DFT-r2SCAN run on amorphous 3:1:2 indium-gallium-zinc oxide, H atom (of a hydroxyl; nearest O at 0.974 and 2.76 Å; its O has Ga at 1.94 Å (which has 4 O), Zn at 2.25 Å (4 O), In at 2.27 Å (5 O)) at interstitial H (charge -1; as a hydroxyl; nearest metals Ga at 2.5 Å, In at 2.8 Å, Zn at 2.8 Å, Zn at 3.2 Å and Ga at 3.3 Å) (remark: such values missed their lab check, which had only other elements; a learned potential made the glass; it may ionize in a larger cell; metals trap two of the electrons, and in HSE06 such forms are almost never as stable as charge +1) finished: ²H C_Q = 0.278 MHz, quadrupolar asymmetry parameter η_Q = 0.03
DFT-r2SCAN run on amorphous In-Ga-Zn oxide (In:Ga:Zn = 1:4:1), H atom (neighbours Ga at 1.56 Å (which has 3 O); nearest O at 2.40 and 2.61 Å) at interstitial H (charge -1; as H on metal; nearest metals Ga at 1.6 Å, Ga at 2.5 Å, In at 2.7 Å, Ga at 2.9 Å and Ga at 3.4 Å) (remark: such values missed their lab check, which had only other elements; a learned potential made the glass; usually not the lowest form at this charge) finished: ²H C_Q = 0.080 MHz, quadrupolar asymmetry parameter η_Q = 0.07